DFT results

O_C in monoclinic Nb2TaCN2 (C2, monoclinic) (under +2.4% of biaxial strain in the (100) plane (on the ordered crystal's own axes), 1 in 4) was studied in LDA, where its lattice constant a equals 6.332 Å, its unit-cell edge length b equals 5.227 Å, its unit-cell parameter c equals 4.193 Å, its average nearest-neighbor distance at the 6-coordinate dopant site equals 2.266 Å and its ΔV_atom/V_atom equals 0.006 %.

Within PBE+D3(BJ), Re_Ta in trigonal MoTaS4 (P-3m1, trigonal) (1 in 6) is found to have a lattice constant a of 3.208 Å, a unit-cell parameter c of 24.01 Å, an average nearest-neighbor distance at the 6-coordinate dopant site of 2.397 Å and a ΔV_atom/V_atom of -1.336 %.